compound & symmetry & case & theory & remark & result \\
\hline
Cs8Co3FeW3ReN14 & P1 & - & DFT (r2SCAN) & - & volume 21.2 Å³ per atom \\
HgSn₉Se₁₈ & R-3m, rhombohedral & - & r²SCAN+rVV10 & - & mean surface energy of the equilibrium shape 0.22 J/m²; share of the equilibrium shape on its main form of face 50 %; flatness of the equilibrium shape 3.41; elongation of the equilibrium shape 1; formation energy of a 5 nm particle -0.331 eV per atom \\
NiZn & Cmcm, orthorhombic & - & DFT (r2SCAN) & - & energy of formation -0.12 eV per atom \\
CdB₂O₄ & I-4, tetragonal & (100) facet & DFT (r2SCAN) & may be polar & surface energy 2.46 J/m² \\